First-principles data

formula  symmetry  theory  formation energy [eV/atom]  measured
Gd3Si2S8Cl  C2/c  r2SCAN  -1.71  -
Rb4K2BiAs  P-6m2  r2SCAN+rVV10  -0.46  -
LiSrP  P-6m2  r2SCAN  -1.07  -
rubidium bisulfide  P21/m  r2SCAN+rVV10  -0.92  RbSH (R-3m): formation enthalpy = -62.4 kcal/mol, or -0.902 eV/atom (298 K)
CrNi12Ga3  P4/mmm  r2SCAN  -0.21  -
Sr2Pd3Cu  R-3m  r2SCAN  -0.54  -
Ti2TaNb3  P-1  r2SCAN  0.04  -
CuNi3Se8  C2/m  r2SCAN  -0.24  -
Ca2Cu4GaSi3  P-4m2  r2SCAN  -0.38  -
Zr5NbN6  C2/m  r2SCAN  -1.81  -
Cu2NpIrO8  Cmmm  r2SCAN+U  -1.52  -
MnCu2Au2  C2/m  r2SCAN  -0.14  -
La2NiCu3As4  P-4m2  r2SCAN  -0.77  -
Cu2BSe3  Cmc21  r2SCAN  -0.20  -
Ti3SeBr7  P3  r2SCAN+U+rVV10  -1.39  -
RbK3Cd2Sn2  Pm  r2SCAN  -0.29  -